gas-phase dissociative electron attachment e⁻ + ZrMeCl3 → ZrCl3⁻ + CH3
functional: r2SCAN-D4//ωB97X-D3(BJ)
remark: not checked against measurements; a ground state's spin is unsure
thermochemical threshold energy at 0 K: 1.56 eV

bond scission of adsorbed CCHCHCHC(C)CHC that gives CCHC(C)CHCHCC* and H* on ruthenium (0001)
functional: r2SCAN+rVV10//rev-vdW-DF2
remark: the same calculation in rev-vdW-DF2 missed its lab check
activation barrier from the adsorbed reactant: 1.41 eV

thermal ALD cycle Co2(CO)8 / purge / NH3 / purge for Co on Co(0001), doses: 10 Pa for 2 s then 100 Pa for 10 s, with 5 s purges
functional: a mean-field microkinetic model on r2SCAN+rVV10//rev-vdW-DF2 (worse than guessing on published processes)
remark: this model missed its lab check; the model has no sink for the precursor's carbon, so any that stays limits growth; unlimited, CVD-like growth from an endless supply of gas
net Co growth per cycle (300 °C): 170000 atoms/nm²

diamond cubic elemental silicon (space group No. 227), Co on a lattice site, N_defect = 1e20 cm^-3, charge state +1, free-carrier scattering omitted
functional: HSE06 (partly with r2SCAN force constants) + T-matrix and Boltzmann transport
remark: the same calculation in r2SCAN missed its lab check on dopants that give free carriers; from a small supercell, whose images affect the defect strongly
mean phonon-defect scattering rate from the mass change alone (1 THz): 0.033 ns⁻¹
mean phonon-defect scattering rate from the mass change alone (1.5 THz): 0.19 ns⁻¹
mean phonon-defect scattering rate from the mass change alone (2 THz): 0.76 ns⁻¹
mean phonon-defect scattering rate from the mass change alone (3 THz): 11 ns⁻¹
mean phonon-defect scattering rate from the mass change alone (4 THz): 50 ns⁻¹
mean phonon-defect scattering rate from the mass change alone (6 THz): 27 ns⁻¹

amorphous InGaZnO4 generated with a cooling rate of 270 K/ps, O atom (neighbours Zn at 1.89 Å (which has 4 O), Zn at 1.95 Å (5 O), In at 2.02 Å (5 O); 3.09 Å from the defect) at an O vacancy (charge +2; the missing O was bonded to 1 In, 1 Ga and 2 Zn; nearest metals In at 2.4 Å, Zn at 2.4 Å, Ga at 2.6 Å, Zn at 3.0 Å and Zn at 3.2 Å), broadening = 1 eV, energy calibrated to expt. ZnO peak
functional: r2SCAN with half a core hole
remark: such values missed their lab check; a learned potential made the glass
onset of the O K-edge absorption (where the cross-section reaches 0.25 Mb): 530.97 eV
centroid of the O K-edge absorption (over 528 to 548 eV): 538.67 eV
peak energy of the O K-edge absorption (1st of 3 peaks): 533.8 eV
peak energy of the O K-edge absorption (2nd of 3 peaks): 536.3 eV
peak energy of the O K-edge absorption (3rd of 3 peaks): 541.8 eV

gas-phase dissociative electron attachment e⁻ + GeH2Me2 → GeHMe2 + H⁻
functional: ωB97M-V//ωB97X-D3(BJ)
remark: not checked against measurements
thermochemical threshold energy at 0 K: 2.83 eV

beta-carborundum, pair made of a C vacancy defect and a B substitutional on C, most stable configuration of each charge state
functional: DFT (r2SCAN)
remark: not checked against measurements
lowest principal value of the elastic dipole (positive if it expands the crystal) (charge +1, Fermi level at the valence band top): 3.7 eV
middle principal value of the elastic dipole (positive if it expands the crystal) (charge +1, Fermi level at the valence band top): 6.5 eV
highest principal value of the elastic dipole (positive if it expands the crystal) (charge +1, Fermi level at the valence band top): 8.4 eV

hydroxylated monoclinic HfO2(-111) surface (2.3 terminal OH/nm², 2.3 bridging OH/nm²), surface Hf atom (bonded to 6 O; 1.5 Å below the adsorbate-free surface's top heavy atom) beside the adsorbed product of the step O-H* + (O)2Hf(C5H5)(NMe2)* → (O)3Hf(C5H5)* + HNMe2 (earlier: HfCp(NMe2)3 binds at O-H and loses NMe2 as HNMe2, then the grafted group loses NMe2 as HNMe2 to another O-H), surface coverage 0.76 nm⁻²
functional: PBEsol ΔSCF on r2SCAN+rVV10 geometries
remark: its lab check passed, but had no case like this; its calibration, in a metal, may not carry over; the product may have lower forms; less sure for a transition metal in a compound
core-level Hf 4f7/2 binding energy (from the vacuum level of the adsorbate-free surface, calibrated to one measured line): 21.33 eV

3C-SiC (F-43m) with P on 6.25% of the C sites (3.0×10²¹ cm⁻³), periodic array of neutral dopants, at the undoped r2SCAN lattice, no spin-orbit coupling
functional: TASK on r2SCAN geometries
remark: not checked against measurements
number of free electrons per dopant: 1

amorphous Al2O3 film surface with an areal OH density of 7.2/nm², reaction O-H* + MoF6 → O-MoF5* + HF at a full inhibitor layer of bis(dimethylamino)dimethylsilane (bound by SiMe2(NMe2)2 + H* → SiC4H12N* + C2H7N; 1.8 per nm²), less one molecule per cell,, cell footprint 1.11 nm², gas pressure set to 10 Pa
functional: transition-state theory on r2SCAN+rVV10
remark: not checked against measurements; one patch of a glass that a learned potential made; the slab has a lower form; with estimated vibrations
log10 of the net rate per site in s⁻¹, ignoring competing reactions (250 °C): 4.2
log10 of the net rate per site in s⁻¹, ignoring competing reactions (400 °C): 4.0
log10 of the net rate per site in s⁻¹, ignoring competing reactions (550 °C): 3.5

hafnium monosilicide (space group No. 62), (101) facet, outer planes as cut: Si/HfSi/Hf/Hf at depths of 0.0/0.4/1.5/1.9 Å, axes: 6.9 × 3.8 × 5.2 Å
functional: RPBE//rev-vdW-DF2
remark: not checked against measurements
surface energy: 2.0 J/m2

wurtzite-structure AlN containing 8.33 at.% magnesium and 8.33 at.% silicon relative to total cations, (0001) film, equibiaxial strain +2%, one SQS realization, cell contents Al40Mg4Si4N48
functional: r2SCAN+rVV10
remark: not checked against measurements
static permittivity perpendicular to c (at fixed strain): 8.34
static permittivity along c (at fixed strain): 9.71

the gas-phase addition MoO2I2 + NH3 → Mo(NH2O)(OH)I2
functional: ωB97X-D3(BJ)
H-N distance (broken bond, in the product): 3.88 Å
H-N Mayer bond order (broken bond, in the product): 0.00
H-O distance (new bond in the product): 0.97 Å
H-O Mayer bond order (new bond in the product): 0.93
N-O distance (new bond in the product): 1.41 Å
N-O Mayer bond order (new bond in the product): 0.95

moly disilicide (space group No. 139), C11b structure, uniaxial tension along [110], all other stress components relaxed
functional: DFT (PBEsol)
remark: not checked against measurements; in r2SCAN an instability sets in before the peak
engineering tensile strain at the peak stress: 22.5 %

bare Cu(111) surface, reaction HfCp2Cl2 → Hf(C5H5)2Cl* + Cl* (HfCp2Cl2 = dichlorobis(cyclopentadienyl)hafnium), surface cell area 0.88 nm²
functional: RPBE//r2SCAN+rVV10
remark: r2SCAN+rVV10 missed its lab check on barriers
activation barrier (from the adsorbed state): 1.41 eV
transition-state energy (relative to the separated reactants): 1.82 eV

amorphous HfO2 on an amorphous InGaZnO4 substrate, Zn atom (bonded to 4 O at 1.89 to 2.14 Å; 2.4 Å from the defect's centre; 6.8 Å into the amorphous InGaZnO4 from the interface) at an O vacancy (charge +2; 6.5 Å into the amorphous InGaZnO4 from the interface) in a stack
functional: HSE06 ΔSCF
remark: atoms' shifts narrowly missed their lab check; one small model of the interface
core-level Zn 2p binding-energy shift (relative to the mean line inside the amorphous InGaZnO4 without the defect): 1.04 eV

α-quartz SiO2(0001) with 9.7 F per nm², etch step (*O)2SiF2 + HF(g) → (*O)SiF3 + *OH (HF breaking the Si-O back bond), 1.44 nm² cell
functional: HSE06-D3(BJ)//r2SCAN+rVV10 with a ωB97M-V cluster correction
remark: not checked against measurements
adsorption energy before reaction (negative if bound): -0.26 eV
reaction energy (from the separated reactants to the product): -0.01 eV

amorphous Ga-Zn-O with Ga:Zn = 1:5, O atom (bonded to 1 Ga and 2 Zn; to 1 Ga and 3 Zn without the defect; 3.17 Å from the defect) at interstitial H (charge +1; as a hydroxyl; nearest metals Zn at 2.6 Å, Zn at 2.7 Å, Zn at 2.8 Å, Zn at 3.0 Å and Zn at 3.0 Å)
functional: LAK on r2SCAN geometries
remark: such values missed their lab check; a learned potential made the glass; includes a lasting rearrangement of the glass
quadrupole coupling C_Q of ¹⁷O: 4.60 MHz

Al6Re (space group No. 63), (111)-oriented single crystal, current direction [1-10], completely diffuse boundary scattering at the surfaces
functional: r2SCAN + a Boltzmann size-effect model
remark: not checked against measurements; its bulk resistivity comes from a calculation that missed its lab check
thin-film resistivity at 295 K (5 nm thick): 105 μΩ cm
thin-film resistivity at 295 K (10 nm thick): 85.3 μΩ cm
thin-film resistivity at 295 K (20 nm thick): 75.0 μΩ cm

gas-phase dissociative electron attachment e⁻ + CuH(vtms) → CuH⁻ + SiMe3(vinyl), vtms: vinyltrimethylsilane
functional: PBE0-D3(BJ)//ωB97X-D3(BJ)
remark: not checked against measurements
thermochemical threshold energy at 0 K: 0.80 eV

aqueous Si-N scission with the HF/H3O⁺ pair as the etchant (Si(CH3)(NH2)2-NHSiH3 cluster for SiCN), associative mechanism, 3 additional explicit waters, preformed etchant complex at 1 mol/L
functional: ωB97M-V/SMD//B3LYP-D4
remark: this method missed its lab check; in ωB97M-V/SMD it lies below a neighboring minimum, so is no barrier from that side
Gibbs energy of the second transition state relative to the separated reactants (2 H transfers, 25 °C): -55.9 kJ/mol
Gibbs energy of the third transition state relative to the separated reactants (H transfer, 25 °C): -54.0 kJ/mol

loss of H⁻ from SbH2F on gas-phase electron attachment to leave neutral SbHF
functional: CCSD(T)//ωB97X-D3(BJ)
remark: not checked against measurements
thermochemical threshold energy at 0 K: 2.02 eV

the reaction 2 TaBr5(g) + 13/3 [Al(CH3)2Cl]2(g) → Ta2Al(s) + 13/3 Al(CH3)Cl2(g) + 10/3 AlBr3(g) + 13 CH3(g)
functional: rev-vdW-DF2
remark: this method missed its lab check, putting depositions too far uphill
electronic reaction energy: 26.80 eV
reaction free energy with each gas at 1 bar (200 °C): 15.07 eV
reaction free energy with each gas at 1 bar (300 °C): 12.94 eV
reaction free energy with each gas at 1 bar (400 °C): 10.85 eV

amorphous multicomponent oxide with In, Ga and Zn cations in a mole ratio of 2:1:1, metal with a share of the trapped electrons at an O vacancy holding one H (charge -1; with two electrons trapped on metals)
functional: DFT (r2SCAN)
remark: such values missed their lab check; a learned potential made the glass; some sites may ionize in a larger cell; some sites aren't minima in HSE06; some sites include a lasting rearrangement of the glass; most sites are probably less stable than at charge +1
size of the quadrupole coupling C_Q of ⁷¹Ga (mean over 7 sites where that is Ga): 21.9 MHz
size of the quadrupole coupling C_Q of ⁷¹Ga (lowest of 7 sites where that is Ga): 8.4 MHz
size of the quadrupole coupling C_Q of ⁷¹Ga (highest of 7 sites where that is Ga): 38.8 MHz
scatter (1σ) of the size of the quadrupole coupling C_Q of ⁷¹Ga (over 7 sites where that is Ga): 9.4 MHz